Simulation summary

PBE gives the (110) surface of MoN (space group I4/mmm) (6.0 Å film) an average nearest-neighbor distance of 2.019 Å, a film thickness t from the outermost nuclear positions of 4.184 Å and a shortest interatomic distance of 1.986 Å. PBEsol predicts that the (10-10) surface of In2BiTe3 (space group P-3m1) (7.7 Å film) has an average nearest-neighbor distance of 2.993 Å, a film thickness t from the outermost nuclear positions of 6.201 Å and a shortest interatomic distance of 2.966 Å. PBE predicts that the (0 1 0) surface of TiIrSi₂ (titanium iridium silicide) (space group Pmc2₁, no. 26) (4.7 Å film) has an average nearest-neighbor distance of 2.442 Å, a film thickness t from the outermost nuclear positions of 3.910 Å and a shortest interatomic distance of 2.359 Å. PBEsol predicts that the (100) surface of YMnSi (space group P4/nmm) (9.7 Å film) has an average nearest-neighbor distance of 2.514 Å, a film thickness t from the outermost nuclear positions of 7.793 Å and a shortest interatomic distance of 2.316 Å.